Computed values

We ran MACE-MPA-0 (machine-learned potential) on Cl<sub>2</sub>EuO<sub>2</sub>Sn in #99 (remark: without LO-TO splitting) and found that its highest Γ-point phonon frequency is 486 cm-1.

Measurements on unstrained AlN3Ti4 (P63/mmc) find a highest zone-centre phonon of 596 cm⁻¹ (highest Raman-active mode, E1g, Raman spectroscopy). We ran GFN1-xTB (tight binding) on 413 MAX phase AlN<sub>3</sub>Ti<sub>4</sub> (+1% biaxial strain parallel to (0001)) (remark: without LO-TO splitting) and found that its highest Γ-point phonon frequency is 474 cm-1.

We ran PBEsol on Cd<sub>2</sub>STe in #156 and found that its computed band-gap energy is 0.00 eV.

When Al<sub>5</sub>Cu<sub>3</sub>Pt<sub>2</sub> in #123 (-1.5% biaxial strain parallel to (001)) is calculated with PET-OMat-S (machine-learned potential), the volume is 13.8 Å³ per atom.

We ran CHGNet 0.3.0 (machine-learned potential) on KLaO<sub>6</sub>Sn<sub>2</sub> in #123 and found that its G<sub>Hill</sub> is 63.62 GPa, its E<sub>VRH</sub> is 166.2 GPa, its c<sub>11</sub> is 249.1 GPa, its c<sub>12</sub> is 83.75 GPa, its c<sub>13</sub> is 92.48 GPa and its c<sub>33</sub> is 248.5 GPa.

We ran PET-OMat-S+D3(BJ) (machine-learned potential) on Ga<sub>3</sub>InSe<sub>2</sub>Te<sub>2</sub> in #156 and found that its ΔH<sub>f</sub> is -0.38 eV/atom.

We ran LDA on pyrite-type PdSe<sub>2</sub> and found that its mean density of states in a window of roughly ±0.4 eV centred on E<sub>F</sub> is 0.576 states/eV per atom, its G<sub>Hill</sub> is 28.99 GPa, its E<sub>VRH</sub> is 79.79 GPa, its c<sub>11</sub> is 147.5 GPa, its c<sub>12</sub> is 87.14 GPa and its c<sub>44</sub> is 28.22 GPa.

We ran LDA on Cu<sub>4</sub>In<sub>6</sub>K in #187 and found that its bulk modulus B is 74 GPa.

We ran PBEsol on CrN<sub>2</sub>Ta in #166 and found that its mean density of states in a window of roughly ±0.2 eV centred on E<sub>F</sub> is 0.483 states/eV per atom, its mean Fermi velocity ⟨v<sub>F</sub>⟩ is 5.357 10⁵ m/s, its near-E<sub>F</sub> spin polarization is -6.24 % and its largest on-site spin moment is 1.876 μ_B.

When In<sub>4</sub>S<sub>2</sub>SeTe in #160 (shear strain of +2.25% between the [1-100] and [0001] directions) is calculated with SevenNet-0+D3(BJ) (machine-learned potential), the strain energy per atom is -0.205 meV atom⁻¹ and the shear stress is 0.049 GPa.

When BaO<sub>6</sub>SrZr<sub>2</sub> in #25 (-3% [001] uniaxial strain) is calculated with r²SCAN, the computed band-gap energy is 3.77 eV.

We ran LDA on MoTaS2Se2 in P-6m2 and found that its mean density of states in a window of roughly ±0.2 eV centred on E<sub>F</sub> is 0.443 states/eV per atom.